Simulation summary

According to LDA, Al substituting for Si (next to 8 Mo and 2 Si) in tetragonal Mo5Si3 [I4/mcm] (1 in 18) has a mean density of states in a window of roughly ±0.4 eV centred on E$_F$ of 0.637 states/eV per atom.

According to HSE06, the point defect $\mathrm{Mn_{Cr}}$ in PdCr$_2$Te$_4$ [I4$_1$/amd, No. 141] (1 in 8) has a mean density of states in a window of roughly ±0.4 eV centred on E$_F$ of 0.384 states/eV per atom, a spin polarization near the Fermi level of -16.14 %, a M$_{tot}$ per cell of 22.91 Bohr magnetons and a largest local magnetic moment (spin contribution) of 4.201 Bohr magnetons.